## MgBeF4 in Cmcm
r2SCAN results
total magnetic moment per atom: 0.00 μB/atom

## Na2CuAs in Cmcm
r2SCAN, of the electrons alone, at long wavelengths results
Δn: 1.107
refractive index (RI): 3.072

## Ag3PS4 in Pmn21
a calculation of effective masses (r2SCAN on HSE06's structure, without spin-orbit coupling) results
hole effective mass in the lightest direction: 0.56 m_e
largest principal effective mass of holes: 1.86 m_e
separation ΔE between the top valence band and the next lower band at the hole band edge: 0.32 eV
minimum energy separation to the next conduction band for states near the CBM: 0.96 eV
smallest energy separation to the next band among states near the valence band maximum: 0.28 eV
average effective mass of the heavier carrier (r2SCAN): 0.97 m_e

## Li2PtGa in F-43m
r2SCAN results
imaginary part of the interband dielectric function averaged over 800–2500 nm: 24.1
mean absorption cross section per unit volume of a small sphere in water at wavelengths from 700 to 1350 nm: 2.2 μm² per μm³
mean absorption cross section per unit volume of a small sphere in water at wavelengths from 400 to 700 nm: 34.0 μm² per μm³